formula  case  functional  remark  Ga 1s BE shift (initial state only) vs. mean Ga BE of the defect-free film [eV]  initial-state contribution to the Ga 1s binding energy shift, referenced to the same atom with no defect present [eV]
low-density amorphous InGaZnO₄ (5.24 g/cm³)  Ga atom (bonded to 4 O; 3.69 Å from the defect) at an O vacancy holding two H (charge +2; as one H on metal and a hydroxyl; the missing O was bonded to 2 Ga and 2 Zn; nearest metals Ga at 1.8 Å, Ga at 1.9 Å, Zn at 2.6 Å, Zn at 3.4 Å and Zn at 3.6 Å)  DFT-r2SCAN  not checked against measurements; a learned potential made the glass; includes a lasting rearrangement of the glass; without the cell's charged background, about 0.2 eV higher per unit of positive charge; with the core hole its sign may differ  0.02  0.08